Simulation summary

Compound & Space group & Theory & Result \\
\hline
GaIn3Mg2O8 & No. 160 & RS-DDH & median optical excitation energy 11.25 eV \\
BiPRh2S2 & No. 4 & PBE0 & median optical excitation energy 4.060 eV \\
Na2Sb2SeS3 & Pm & CAM-B3LYP & median optical excitation energy 6.884 eV \\
CsHg2Se2Te2Tl & No. 5 & PBEsol+D3(BJ) & median optical excitation energy 3.153 eV; ΔE_mix vs. I222 CsHg2TlTe4 and I222 CsHg2TlSe4 10.40 meV per atom \\
wurtzite-stannite Cu2GeS4Zn & No. 31 & GGA-PBEsol & median optical excitation energy 4.380 eV \\
Mg2Ga4SnGeN8 & Amm2 & GGA-PBEsol & median optical excitation energy 6.415 eV; ΔE_mix vs. Pmm2 MgGa2SnN4 and Pmm2 MgGa2GeN4 4.931 meV per atom \\
Ag3Al2O6Sc & No. 12 & BEEF-vdW & median optical excitation energy 4.930 eV; ΔE_mix vs. R-3m AgAlO2 and R-3m AgScO2 27.06 meV per atom \\
β-MgMoO4 & No. 12 & SCAN & median optical excitation energy 7.790 eV \\
Ge3Si3N8 & P-6 & TASK & median optical excitation energy 11.10 eV \\
Ag2CdS2SeSnTe & No. 8 & HSE & median optical excitation energy 5.529 eV; ΔE_mix vs. Cm Ag2CdSnS3Se and Cm Ag2CdSnTe3Se 15.76 meV per atom \\
ZrMo2O8 & C2/m & HSEsol & median optical excitation energy 7.729 eV \\
ZnCdSe2 & Pmn21 & AM05 & median optical excitation energy 4.624 eV \\
AlAs6Ga6InSb2 & No. 6 & HSE & median optical excitation energy 4.430 eV \\
Cd2NbO7Ta & No. 8 & HSE06+BSE & median optical excitation energy 7.853 eV \\
Na3PS4 & Pmn21 & GGA-PBEsol & median optical excitation energy 6.984 eV \\
Ca3PbMo2O10 & Pmm2 & rev-vdW-DF2 & median optical excitation energy 6.501 eV \\
Sn4Hg2SeS2Te3 & Pm & HSE & median optical excitation energy 2.814 eV; ΔE_mix vs. Pm Sn4Hg2S3Te3 and Pm Sn4Hg2Se3Te3 2.743 meV per atom \\
AgNaRaS4Si & No. 5 & MS-B86bl & median optical excitation energy 6.751 eV; ΔE_mix vs. I222 RaAg2SiS4 and I222 RaNa2SiS4 2.721 meV per atom \\
Cd4S3Te & Cm & GW (G0W0@HSE06) & median optical excitation energy 6.268 eV \\
Al2BCu4InS8 & No. 5 & HSE & median optical excitation energy 7.349 eV; ΔE_mix vs. I-4 Cu2AlBS4 and I-4 Cu2AlInS4 40.24 meV per atom \\
CuO2Rb5Te & No. 123 & GGA-PBEsol & median optical excitation energy 5.178 eV \\
AlCu2InS4 & No. 5 & GGA-PBEsol & median optical excitation energy 4.926 eV \\
SSeTe2Zn4 & No. 6 & HSE & median optical excitation energy 5.996 eV \\
AgGa2InS4 & No. 87 & SCAN & median optical excitation energy 4.408 eV \\
Ca2CdO3 & No. 164 & r²SCAN & median optical excitation energy 8.696 eV \\
K3AgH4 & Imm2 & M05 & median optical excitation energy 6.960 eV \\
NaMg2InSe4 & Ama2 & GGA-PBEsol & median optical excitation energy 5.300 eV \\
α-AgAlO2 & - & MS2 & median optical excitation energy 4.890 eV \\
CdSe & P42/mnm & MVS & median optical excitation energy 6.210 eV \\
NaAgF2 & P63/mmc & r²SCAN & median optical excitation energy 9.647 eV \\
HfS6Sn2 & No. 12 & r2SCAN0 & median optical excitation energy 7.446 eV \\
AgCl4Cs2Li & No. 99 & N12 & median optical excitation energy 9.687 eV \\